Simulation summary

At the r2SCAN+rVV10 level, layered hexagonal phase of AlN containing zinc at 8.33% and hafnium at 8.33% of the cation sites, constrained to stay flat (epitaxial constraint: wurtzite-phase (0001), biaxial strain 0%, single quasirandom configuration, Al40Zn4Hf4N48) shows a CN_eff(N) of 3.5 and a mean bond length around N of 1.849 angstrom. At the r2SCAN+rVV10 level, layered hexagonal phase of AlN containing magnesium at 25% and vanadium at 12.5% of the cation sites, constrained to stay flat (zero stress, one Al30Mg12V6N48 special quasirandom structure (SQS)) shows a CN_eff(N) of 4.5 and a mean bond length around N of 1.964 angstrom.